diffusive transport of copper along the Al(111)/TiN(111) coincidence interface (TiN terminated by N), commensurate 13:12 interface supercell, rotated 16.1°, TiN strained -1.7%/-1.7%; PBEsol (remark: the same calculation in r2SCAN missed its lab check; an idealized interface; the clean interface may be only metastable); migration barrier of the pair of substitutional Cu and a vacancy on Al sites (along [-101]): 0.49 eV; migration barrier of the pair of substitutional Cu and a vacancy on Al sites (along [1-21]): 0.49 eV; migration barrier of the Cu interstitial or interstitialcy (along [-101]): 0.83 eV; migration barrier of the Cu interstitial or interstitialcy (along [1-21]): 0.83 eV